With ωB97M-V//ωB97X-D3(BJ), we obtain for gaseous AlMe(OH) (name: hydroxo(methyl)aluminium) a change in the cation's energy on relaxing from the neutral's geometry of -0.88 eV and a change in the anion's energy on relaxing from the neutral's geometry of -0.23 eV.
With PBEsol on rescaled r2SCAN geometries, we obtain for a freestanding 0.65-nm-thick (0001)-oriented thin film of Os (P63/mmc, #194) (3 ML, T = 300 K, I ∥ [1-100]) (remark: not checked against measurements) a ballistic conductance per width (Fermi level shifted by -0.2 eV) of 10.2 G₀/nm, a ballistic conductance per width (Fermi level shifted by -0.1 eV) of 11.8 G₀/nm, a ballistic conductance per width (Fermi level shifted by +0.1 eV) of 12.4 G₀/nm and a ballistic conductance per width (Fermi level shifted by +0.2 eV) of 12.6 G₀/nm.
Calculations on an O vacancy in amorphous In2O3 with HSE06 (relaxed in HSE06) (remark: a learned potential made the glass; not checked against measurements; the RPA puts such levels lower in energy; some of its traps are shallow in r2SCAN, and may ionise in a larger cell) yield a standard deviation over samples of the transition level (+2/0, between each charge's most stable site) of 0.12 eV.
With transition-state theory on optB88-vdW//r2SCAN+rVV10, we obtain for the reaction HfCl4 → HfCl3* + Cl* at a full inhibitor layer of bis(dimethylamino)dimethylsilane (bound by SiMe2(NMe2)2 → SiC6H17N2* + ½ H2; 1.2 per nm²), less one molecule per cell, on bare platinum(111) (A = 1.67 nm², P = 10 Pa) (remark: not checked against measurements; an unconfirmed saddle; with estimated vibrations) a Arrhenius activation energy of the reaction from the adsorbed state (250 °C) of 0.39 eV, a log10 of the rate constant of the reaction from the adsorbed state in s⁻¹ (250 °C) of 9.3, a log10 of the reverse rate constant in s⁻¹ (250 °C) of 11.1 and a log10 of the forward rate per site in s⁻¹, ignoring the reverse reaction (250 °C) of 4.1.
With optB88-vdW//rev-vdW-DF2, we obtain for scission of surface-bound CH2NH into surface-bound CH2 and NH on Mo(111) (remark: the same calculation in rev-vdW-DF2 missed its lab check) an activation barrier from the adsorbed reactant of 0.92 eV and an energy of the transition state relative to the gas-phase reactant of -1.41 eV.
With ωB97M-V with measured sublimation enthalpies, we obtain for the reaction Ru(CH2CHCHCH2)(PhEt)(g) + 8 H2(g) → Ru(s) + 4 C2H4(g) + 4 CH4(g) (PhEt: ethylbenzene) (remark: this method missed its lab check) a reaction enthalpy at 298 K of -3.71 eV.
Calculations on a layer of NO adsorbed on the molybdenum/silicon-terminated (110) face of tetragonal-phase MoSi2 (surface cell area 1.25 nm²) with rev-vdW-DF2 yield a work function (8.8 per nm²) of 5.56 eV, a mean Bader charge per adsorbate (8.8 per nm²) of -1.10 e, a work function (9.6 per nm²) of 5.77 eV and a mean Bader charge per adsorbate (9.6 per nm²) of -0.94 e.
With DD-PBE0, we obtain for interstitial oxygen in amorphous indium gallium zinc oxide (In:Ga:Zn = 4:2:3) (site geometry at q = 0: peroxide, O(1)–Zn 1.91 Å, O(1)–In 2.18 Å, O(2)–In 2.22, 2.28, 2.31 Å) (remark: a learned potential made the glass; not checked against measurements, and a related check on crystals missed; one site in one model) a transition level below conduction band (0/-2) of 1.45 eV and a transition level above valence band (0/-2) of 1.54 eV.
With r²SCAN, we obtain for interstitial F at the (103)[010] symmetric tilt grain boundary in C11b WSi2 (energetically preferred interstitial position, 1.00 nm² of boundary area per solute atom) (remark: not checked against measurements) a segregation energy from an interstitial site in bulk WSi2 (negative if bound) of -1.92 eV.
With r2SCAN+rVV10, we obtain for SnCl4 adsorbed on fluorinated α-Al2O3(0001), with 15.3 bridging F per nm² (coverage 0.73 per nm², intact) (remark: not checked against measurements) an adsorption energy (negative if bound) of -0.36 eV.
With ωB97M(2)//PBE0-D3(BJ), we obtain for the gas-phase reaction Li(NEt2) → Li(NHEt) + C2H4 (remark: not checked against measurements) a reaction enthalpy at 298 K of 86.8 kJ/mol.
Calculations on a molybdenum dopant on an aluminum site (MoAl) in AlSb with HSE06 yield an emission width at 300 K (hole capture at charge -1) of 0.22 eV.
Calculations on a Zn atom (neighbours O at 1.89, 1.92, 2.15 and 2.38 Å; nearest metal Zn at 3.03 Å; 1.73 Å from the defect) at an O vacancy (charge +2; the missing O was bonded to 1 In, 1 Ga and 1 Zn; nearest metals Zn at 1.7 Å, In at 2.1 Å, Ga at 2.9 Å, Zn at 3.2 Å and Zn at 3.5 Å) in a-InGaZnO4 (cooling rate 270 K/ps) with LAK on r2SCAN geometries (remark: such values missed their lab check; a learned potential made the glass; includes a lasting rearrangement of the glass) yield a quadrupole coupling C_Q of ⁶⁷Zn of -38.0 MHz and a field-gradient asymmetry η of 0.73.
With r2SCAN+rVV10//rev-vdW-DF2, we obtain for RhCl(CO) on Rh(111) with 4.0 preadsorbed I atoms per nm² (surface cell area 1.01 nm²) (remark: the same calculation in rev-vdW-DF2 missed its lab check on clean surfaces; the slab's lower magnetic state isn't used) a formation energy (against Rh(s), CH4(g), H2O(g), HCl(g) and H2(g)) of 0.71 eV and a change in adsorption energy from the clean surface (positive if weaker) of 0.34 eV.
With ωB97X-D3(BJ), we obtain for gaseous Pt(CO) (name: carbonylplatinum) a zero-point energy of 0.219 eV.
With r²SCAN, we obtain for Ru2Si (Pnma, #62) (remark: not checked against measurements) a bulk ballistic conductance per area at 300 K (along [010]) of 0.754 ×10¹⁵ S/m².
With ωB97M-V/C-PCM//B3LYP-D4, we obtain for the aqueous cleavage of the Si-Si bond of SiH2-Si on an edge of a ten-atom cage cut from silicon and capped with H, as on a (100) face (a cluster model of silicon) by HF2⁻ (3 further explicit waters, etchant at 1 mol/L, associative path) (remark: this method missed its lab check; rough, as its top isn't a saddle; B3LYP-D4 and ωB97M-V disagree, so the saddle may be misplaced) a Gibbs energy barrier at 25 °C (largest rise from the reactants or any minimum reached first) of 93.8 kJ/mol and a log10 of the Eyring rate per bond in s⁻¹ (25 °C, 1 mol/L of etchant) of -3.6.
Calculations on the gas-phase reaction TeH(iPr) → Te + C3H8 with transition-state theory on ωB97M(2)//PBE0-D3(BJ) (remark: not checked against measurements; the products need a change of spin) yield a log10 of the high-pressure rate constant in s⁻¹ (200 °C) of -4.6, a log10 of the high-pressure rate constant in s⁻¹ (300 °C) of -1.5 and a log10 of the high-pressure rate constant in s⁻¹ (400 °C) of 0.7.
With LAK on r2SCAN geometries, we obtain for a Zn atom (bonded to 4 O; to 5 O without the defect; 2.43 Å from the defect) at an O vacancy holding one H (charge +1; as H on metal; the missing O was bonded to 1 In and 3 Zn; nearest metals Zn at 2.0 Å, Zn at 2.0 Å, In at 2.4 Å, Zn at 2.4 Å and Zn at 3.2 Å) in amorphous oxide of In and Zn in the atomic ratio 1:3 (remark: such values missed their lab check; a learned potential made the glass; the sign means little, as η is near 1) a quadrupole coupling C_Q of ⁶⁷Zn of 24.9 MHz.
Calculations on one He atom in amorphous Zr2Al2O7 network (at rest in the deepest energy well of a single cell, centered 2.29 Å from the closest atom of the undisturbed matrix, with a closest contact of 2.38 Å between He and O) with r2SCAN+rVV10 (remark: a learned potential made the glass) yield a Bader charge of He of -0.03 e, a largest displacement of an atom of the glass of 0.11 Å and a strain energy of the glass of 0.02 eV.
With r²SCAN, we obtain for orthorhombic antipolar Hf0.5Zr0.5O2 (space group No. 61, Pbca) containing scandium on 6.25% of its cation sites and charge-balancing oxygen vacancies on 1.56% of its O sites (lattice-matched to the polar phase's (001) plane under -1% biaxial strain, own minimum-energy orientation, cation disorder from a single Hf15Zr15Sc2O63 SQS) (remark: not checked against measurements) a shortest edge of the pseudocubic cell of 5.000 Å, a middle edge of the pseudocubic cell of 5.113 Å and a longest edge of the pseudocubic cell of 5.204 Å.
With r2SCAN+rVV10, we obtain for initially bare Cu(100), after adsorbing 15.8 N per nm² (1.01 nm² cell) (remark: a rebuilt layer, which a real surface needn't reach) a mean Bader charge before the modification (lifted surface Cu bonded to 2 N of the added atoms) of -0.02 e, a mean Bader charge after the modification (lifted surface Cu bonded to 2 N of the added atoms) of 0.57 e, a mean length of the intact back bonds to Cu before the modification (lifted surface Cu bonded to 2 N of the added atoms) of 2.505 Å and a mean length of the intact back bonds to Cu after the modification (lifted surface Cu bonded to 2 N of the added atoms) of 2.644 Å.
Calculations on an iron interstitial defect (Fe_i) in low quartz (SiO2) (charge +1, spin 3/2, about C2 symmetry, nucleus: Fe with 4 O at 2.11 Å, part of the defect and with the most spin) with HSE06 (remark: transition-metal guests' couplings missed their lab check; the orbital term is left out, and may be large) yield an isotropic ⁵⁷Fe hyperfine coupling a of -33.2 MHz and an axial ⁵⁷Fe hyperfine coupling b (A∥ = a + 2b) of -1.46 MHz.
Calculations on the reaction H2* → 2 H* on Si-terminated C54-TiSi2(111) precovered with 8.8 Si per nm² (surface cell area 1.36 nm²) with harmonic transition-state theory on r2SCAN+rVV10//rev-vdW-DF2 (remark: the same calculation in rev-vdW-DF2 missed its lab check on clean surfaces' barriers; DFT didn't follow the whole path) yield a log10 of the forward rate constant in s⁻¹ (200 °C) of 1.3, a log10 of the forward rate constant in s⁻¹ (300 °C) of 2.7, a log10 of the forward rate constant in s⁻¹ (400 °C) of 3.8, a log10 of the backward rate constant in s⁻¹ (300 °C, per site at unit coverages) of 1.0 and a log10 of the reaction probability per collision from the gas (300 °C) of -8.7.